## hexagonal SiC (P-6m2, #187)
vdW-DF-cx results
bulk modulus: 101 GPa
lab value: SiC (β (cubic), F-43m): bulk modulus = 224 GPa

## tetragonal In2NP (P-4m2, #115)
revPBE results
bulk modulus: 75 GPa